{"compound": "the reaction RuH2(PF3)2* → RuH(PF3)2* + H* on Al/Ru-terminated RuAl(110)", "method": "rev-vdW-DF2", "TS Ru···H distance (bond cleavage) [Å]": 2.10, "absolute value of the transition-state imaginary frequency, frozen slab [cm^-1]": 180, "Q_ads^TS (Bader, net) [e]": -1.10, "ΔE_ZPE‡ for the forward reaction [eV]": -0.06}